DFT results

defect of charge +2 consisting of holes self-trapped as a peroxide in non-crystalline InGaZnO4, on atoms within a few Å of an O site at the top of the valence band, originally bonded to Zn at 1.97 Å, Ga at 1.99 Å, In at 2.13 Å, Zn at 2.16 Å by r²SCAN (remark: a learned potential made the glass; not checked against measurements, and a related check on crystals missed; a single hole may be bound too weakly; one site in one model) => (1+/2+) double donor level below the conduction band 1.13 eV, (1+/2+) double donor level above the valence band 0.31 eV